Simulation summary

| Formula | Case | Method | Remark | Vacuum level offset between the modified and unmodified surfaces (modified minus unmodified), referenced to the bulk-like region of the slab [eV] |
|---|---|---|---|---|
| GaN(10-10) with one OH on each top Ga and one H on each top N, after adsorption of 4.1 HCl per nm² | 0.99 nm² supercell | rev-vdW-DF2//r²SCAN+rVV10 | a rebuilt layer, which a real surface needn't reach | 1.28 |